Calculated properties

## monoclinic HfO2 [P21/c], Ru on Hf's site, charge 0, spin 1, about C1 symmetry, nucleus: Ru with 6 O at 1.92 to 2.19 Å, part of the defect and with the most spin
PBEsol on HSE06 geometries results
remark: not checked against measurements
¹⁰¹Ru quadrupole coupling constant C_Q: -206 MHz

## bare TiC(100) surface, reaction HfCl4 → HfCl3* + Cl*, supercell area of 1.21 nm²
optB88-vdW//r2SCAN+rVV10 results
remark: r2SCAN+rVV10 missed its lab check on barriers
activation barrier relative to the adsorbed state: 1.60 eV
transition-state energy referenced to the reactants at infinite separation: -1.09 eV

## HF2⁻-induced Si–O bond scission in Si(CH3)2(OH)–OH (low-k OSG cluster model) in aqueous solution, plus 3 explicit H2O, etchant conc. 1 M, proceeding associatively on a path other than the lowest found
r2SCAN-D4/SMD//B3LYP-D4 results
remark: this method missed its lab check
Δ‡G at 25 °C (greatest increase from the reactants or any preceding local minimum): 63.8 kJ mol⁻¹

## 4H-SiC, C self-interstitial, lowest-energy configuration for each charge state
r2SCAN meta-GGA results
remark: not checked against measurements
transition level ε(2+/1+) measured from the VBM: 0.59 eV
shift per unit pressure of the (+2/+1) defect level measured from the valence band edge, E_T − E_V: 4 meV/GPa
rate of change with pressure of E_C − E_T for the (+2/+1) level: -2 meV/GPa

## wz-GaN with a cation-site Yb concentration of 33.3%, zero external stress, random alloy modelled by one Ga32Yb16N48 SQS
r2SCAN+rVV10 results
ECN of Ga: 4.0
mean bond length of gallium atoms: 1.969 angstrom
ECN of Yb: 4.0
mean bond length of ytterbium atoms: 2.187 angstrom
ECN of N: 3.7
mean bond length of nitrogen atoms: 2.014 angstrom

## hydroxylated (0001) surface of α-Al2O3 with a bridging OH density of 15.3 nm⁻², C atom (bonded to 3 H and In; one of 3 alike) of intact adsorbed InMe3, at a coverage of 0.73/nm²
r2SCAN ΔSCF on r2SCAN+rVV10 geometries results
remark: not checked against measurements
C 1s binding energy shift with respect to C bound to 3 H and one In in gaseous trimethylindium: -1.42 eV
initial-state part of the C 1s shift (relative to C bonded to 3 H and In in gaseous InMe3): -0.55 eV
final-state (screening) part of the C 1s shift (relative to C bonded to 3 H and In in gaseous InMe3): -0.87 eV

## amorphous oxide of In and Zn in the atomic ratio 1:3, O atom (bonded to 3 In and 1 Zn; 3.42 Å from the defect) at an O vacancy holding one H (charge +1; as H on metal; the missing O was bonded to 2 In and 2 Zn; nearest metals Zn at 1.8 Å, In at 2.2 Å, In at 2.4 Å, Zn at 2.6 Å and Zn at 3.0 Å)
HSE06 on r2SCAN geometries results
remark: such values missed their lab check; a learned potential made the glass
C_Q(¹⁷O): 2.01 MHz

## baddeleyite (ZrO2), As on the Zr site, charge 0, spin 1/2, about C1 symmetry, nucleus: O with 1 As at 1.78 Å and 2 Zr at 2.18 to 2.25 Å, 1.78 Å from the atom with the most spin
HSE06 hybrid DFT results
remark: this charge is never the stable one
l = 1 component of the spin population in the atom's PAW sphere: 0.075 electrons

## amorphous Ga-Zn oxide (Ga:Zn = 1:1), Ga atom (neighbours O at 1.87, 1.88, 1.98 and 2.04 Å; nearest metal Ga at 2.80 Å; 1.64 Å from the defect) at an O vacancy (charge +1; the missing O was bonded to 1 Ga and 2 Zn; nearest metals Ga at 1.6 Å, Zn at 1.9 Å, Zn at 1.9 Å, Zn at 3.4 Å and Zn at 3.5 Å)
r2SCAN meta-GGA results
remark: not checked against measurements; a learned potential made the glass; this method's Ga and In couplings were 30 to 70% too small in two measured radicals; the isotropic part lacks core polarization; this form is never the stable one in HSE06
isotropic ⁶⁹Ga hyperfine interaction A_iso: 670 MHz
principal value of A(⁶⁹Ga) with the smallest magnitude: 643 MHz
⁶⁹Ga hyperfine coupling A_yy (intermediate-magnitude principal value): 646 MHz
largest-magnitude ⁶⁹Ga A-tensor principal component: 721 MHz

## rearranged surface-fluorinated wz-ZnO(10-10) slab bearing F, with HF adsorbed at an areal density of 0.7 nm⁻², cell area 1.34 nm²
r2SCAN+rVV10 results
remark: a rebuilt layer, which a real surface needn't reach
E_VBM − E_vac for the upper half of the slab: -7.29 eV
LUMO level of the upper half of the slab relative to vacuum: -5.40 eV

## Si–O bond rupture in the Si(NHSiH3)2(OH)-OSiH3 cluster model of silicon oxynitride on reaction with H2O in aqueous medium, associative pathway in pure water, 3 extra explicit H2O
ωB97M-V/C-PCM//B3LYP-D4 results
remark: this method missed its lab check
ΔG(separated reactants → reactant complex) at 25 °C: 16.8 kJ mol⁻¹
Gibbs energy of the addition intermediate at 25 °C measured from the isolated reactants: 94.7 kJ mol⁻¹
G(product complex) − G(separated reactants) at 25 °C: 30.5 kJ mol⁻¹

## substitutional Al on the Zn site at the 180° domain wall lying in the (10-10) plane of wurtzite ZnO, IDB* zigzag inversion boundary, net charge +1 on the defect, defect density on the wall 1 per 201 Å², wall moving as a whole flat front
r2SCAN on r2SCAN+rVV10 geometries results
remark: not checked against measurements; uncorrected for its images' field, which can attract the wall
E_a for the wall step through the defect, easier direction: 2.685 eV
activation energy for the domain wall to step through the defect (harder direction): 2.842 eV
E_a for domain-wall motion past the defect (overall, easy direction): 3.011 eV
overall activation energy for the domain wall to cross the defect, harder direction: 3.013 eV

## scission of surface-bound Mo(CO)2(NO) into surface-bound Mo(CO)(NO) and CO on Mo(110)
rev-vdW-DF2 results
remark: this method puts whole depositions too far uphill
energy change of the surface reaction, each species adsorbed on its own: 0.09 eV

## a-Hf2Si2O5N2, reaction Si-N + NH3 → Si-NH2 + H-N of one molecule with one Si-N bond, at one 1.69 Å bond picked as typical, with the attacked Si bonded to 2 O and 2 N, and the leaving N to 3 Si at angles of 120° and 151° to the bond, with the molecule beside it, before it reacts
r2SCAN+rVV10 results
remark: a learned potential made the glass; other bonds change too
net Bader charge of the silicon atom under attack: 3.16 e
leaving N Bader charge: -2.33 e
net atomic charge of the molecule's N from Bader analysis: -1.30 e
partial charge (Bader) on the transferred H: 0.43 e

## O vacancy near the interfaces of HfO2 over SiO2 on Si(110), 2.2 Å into the amorphous SiO2 from interface 2, the first interface of SiO2 with HfO2, at a site bonded to 1 Hf + 1 Si
HSE06 hybrid DFT results
remark: one site in one model; one charge is only metastable; this method missed its lab check
+1/0 CTL with respect to the VBM of Si: -0.61 eV
trap depth below the Si conduction band, +1/0 transition: 1.74 eV
+1/0 CTL referenced to the VBM of amorphous SiO2: 3.02 eV
E_C − E_t (+1/0, a-SiO2): 4.45 eV
+1/0 CTL referenced to the VBM of amorphous HfO2: 2.24 eV
E_C − E_t (+1/0, a-HfO2): 3.32 eV

## Si-C bond breaking by aqueous F⁻ etchant on SiC or SiCO (both represented by the Si(OH)F2-CH2SiH3 cluster), with 3 extra explicit water molecules and 1 M etchant, via an associative route
DLPNO-CCSD(T)/CBS//B3LYP-D4 plus ωB97M-V/SMD solvation results
remark: this method missed its lab check; the change with temperature is unreliable
decadic logarithm of the Eyring–Polanyi rate per bond in s⁻¹ at 80 °C with etchant at 1 mol dm⁻³: -10.8

## nitrogen substituting for sulfur in a free-standing 2H Janus MoSSe single layer
dielectric-dependent range-separated hybrid r2SCAN results
remark: such values missed their lab check
transition level ε(1+/0) measured from the VBM: 0.35 eV
transition level ε(1+/0) measured down from the CBM: 2.25 eV
ε(+1/0) vs. vacuum: -5.99 eV
transition level ε(0/1-) measured from the VBM: 1.36 eV
transition level ε(0/1-) measured down from the CBM: 1.23 eV
ε(0/-1) vs. vacuum: -4.97 eV

## ZrO2 in the antipolar Pbca phase with Al substituting on 6.25% of cation sites and O-site vacancies on 1.56% (compensating) plus 1.56% (uncompensated) of O sites, zero external stress, random alloy modelled by one Zr30Al2O62 SQS
DFT (PBEsol) results
remark: not checked against measurements
relative energy with respect to the ferroelectric Pca2_1 phase: 16.6 meV per formula unit

## loss of one H atom from adsorbed SiH2Br to the surface, forming SiHBr* and H*, on Si-terminated TiSi2 (C54) (111)
r2SCAN+rVV10//rev-vdW-DF2 results
remark: the same calculation in rev-vdW-DF2 missed its lab check
activation barrier relative to the adsorbed reactant: 0.24 eV

## amorphous InGaZnO_x (In/Ga/Zn molar ratio 2/2/1), Zn atom (bonded to 4 O; to 5 O without the defect; 2.36 Å from the defect) at interstitial H (charge +1; as a hydroxyl; nearest metals Ga at 2.3 Å, Ga at 2.3 Å, Zn at 2.4 Å, Zn at 2.5 Å and In at 2.6 Å)
LAK on r2SCAN geometries results
remark: such values missed their lab check; a learned potential made the glass; includes a lasting rearrangement of the glass
⁶⁷Zn quadrupolar coupling constant C_Q: 23.6 MHz

## substitutional Ti on Al sites at the Al3Sc(111)/O-terminated α-quartz SiO2(0001) coincidence interface, 1 solute per 0.87 nm², 3:4 surface unit cell match, twist angle 30°, SiO2 strain 1.7% and 1.7%
RPBE results
remark: not checked against measurements; an idealized interface, with no sites tried inside the SiO2; the partner has distorted; a lower structure may exist
segregation energy at the most stable site, relative to a substitutional site in bulk Al3Sc (negative = favorable segregation): -0.41 eV

## gas-phase dissociative electron attachment e⁻ + GePhCl3 → GeCl3 + Ph⁻
r2SCAN-D4//ωB97X-D3(BJ) results
remark: not checked against measurements
thermochemical threshold at 0 K: 2.56 eV

## amorphous InGaZnO_x (In/Ga/Zn molar ratio 1/3/2), O atom (neighbours Zn at 1.93 Å (which has 4 O), Ga at 2.03 Å (5 O), In at 2.16 Å (6 O); 3.89 Å from the defect) at an O vacancy holding one H (charge -1; as H on metal; the missing O was bonded to 1 In, 1 Ga and 1 Zn; nearest metals Zn at 1.8 Å, In at 2.3 Å, Ga at 2.8 Å, Zn at 3.2 Å and Ga at 3.5 Å)
HSE06 ΔSCF on r2SCAN geometries results
remark: not checked against measurements; a learned potential made the glass; metals trap two of the electrons, and in HSE06 such forms are almost never as stable as charge +1; includes a lasting rearrangement of the glass; without the cell's charged background, about 0.2 eV higher per unit of positive charge
ΔBE(O 1s) relative to the O mean in the defect-free film: -0.67 eV

## NbVP [Pnma], r2SCAN structure, axes b < a < c
r2SCAN + SOC results
product of bulk resistivity and electron mean free path for current along a, with constant mean free path: 9.50 ×10⁻¹⁶ Ω m²
b-axis ρ₀λ figure of merit in the constant-mean-free-path approximation: 12.5 ×10⁻¹⁶ Ω m²
product of bulk resistivity and electron mean free path for current along c, with constant mean free path: 14.4 ×10⁻¹⁶ Ω m²
ρλ (constant λ, from direction-averaged σ): 11.8 ×10⁻¹⁶ Ω m²

## LuPd2Sn [Fm-3m], relaxed using the r2SCAN functional
LAK results
product of bulk resistivity and electron mean free path, ρ₀λ, for constant mean free path: 13.8 ×10⁻¹⁶ Ω m²

## one hydrogen atom introduced into the amorphous Pd78Cu6Si16 structure, single-cell value without ZPE, topmost saddle of the optimal percolation path, neighbors Pd (1.66 Å), Pd (1.72 Å), Pd (1.74 Å)
PBEsol on rescaled r2SCAN geometries results
remark: the same calculation in r2SCAN missed its lab check on diffusion barriers; for H in metallic glasses such barriers are mostly above the measured ones; a learned potential made the glass
activation energy for permeation per atom relative to H2 gas: -0.05 eV
E_a for diffusion: 0.41 eV

## an isolated pair of neutral Ar and Sn atoms, lowest electronic state found, relative to the separate atoms
scalar-relativistic PBE0 results
remark: not checked against measurements
interatomic potential energy U(r) at r = 0.25 Å: 9390.5 eV
interatomic potential energy U(r) at r = 0.3 Å: 6270.3 eV
interatomic potential energy U(r) at r = 0.35 Å: 4246.7 eV
interatomic potential energy U(r) at r = 0.4 Å: 2982.4 eV
interatomic potential energy U(r) at r = 0.45 Å: 2166.4 eV
interatomic potential energy U(r) at r = 0.5 Å: 1618.6 eV

## an isolated pair of neutral V and Hf atoms, lowest electronic state found, spin-unrestricted
scalar-relativistic r2SCAN results
remark: spin-contaminated, so the true ground state's may differ
net number of unpaired spins at a separation of 1.5 Å: 1

## CaPtCd [Pnma], crystal structure from r2SCAN, cell edges b, a, c in order of increasing length
r2SCAN + Boltzmann transport with a constant mean free path results
remark: not checked against measurements
transverse orbital magnetoresistance Δρ/ρ at Bλ = 100 T nm (averaged over three axes): 2.8 %
transverse orbital magnetoresistance Δρ/ρ at Bλ = 1000 T nm (averaged over three axes): 52 %
longitudinal orbital MR (three-axis average, field × mean free path = 100 T nm): 1.4 %
longitudinal orbital MR (three-axis average, field × mean free path = 1000 T nm): 20 %

## aqueous conversion of [TiF5(H2O)]²⁻ (octahedral, doublet) to [TiF5]²⁻ (trigonal bipyramidal, doublet), H₂O(l) used to balance the equation
PBE0-D3(BJ)/SMD//B3LYP-D4 with no outer waters results
remark: not checked against measurements
standard Gibbs free energy change at 25 °C: -0.4 kJ mol⁻¹

## Ga/Ta co-substituted Pca2₁ HfO2 (Ga on 12.5% of cation sites, Ta on 12.5% of cation sites), zero stress, single Hf24Ga4Ta4O64 SQS, lowest-energy unconstrained switching path found, 32 f.u. reversed
r2SCAN+rVV10 results
remark: the saddle is unconfirmed
V/N_cation at the transition state: 32.98 Å³
theoretical bandgap energy (at the transition state): 4.35 eV

## β-Si3N4(0001) slab carrying 6.0 OH and 6.0 NH surface groups per nm², reaction O-H* + Ru(EtCp)2 → O-Ru(EtCp)* + EtCpH (Ru(EtCp)2 = bis(ethylcyclopentadienyl)ruthenium) at a full inhibitor layer of (dimethylamino)trimethylsilane (bound by SiMe3(NMe2) + H* → SiC3H9* + C2H7N; 2.0 per nm²), less one molecule per cell,, supercell area of 1.50 nm²
ωB97M-V//r2SCAN+rVV10 results
remark: not checked against measurements; from a constrained structure, not a true saddle; the slab has a lower form
transition-state energy referenced to the reactants at infinite separation: 0.40 eV
activation barrier relative to the adsorbed state: 1.64 eV
change in transition-state energy on inhibition, inhibited minus uninhibited, most favourable site on each surface: -0.69 eV